Simulation summary

Crystal & Space group & System & Theory & ²⁵Mg nuclear quadrupole coupling constant [MHz] & Atomic spin population (Voronoi partitioning) [electrons] \\
\hline
MgO (magnesium oxide) & Fm$\bar{3}$m, #225 & nitrogen–titanium complex (NO–TiMg), charge +2, spin 1/2, about C2v symmetry, nucleus: Mg with 5 O at 2.06 to 2.10 Å and 1 N at 2.25 Å, 2.25 Å from the atom with the most spin & r2SCAN on HSE06 geometries & 1.02 & -0.004 \\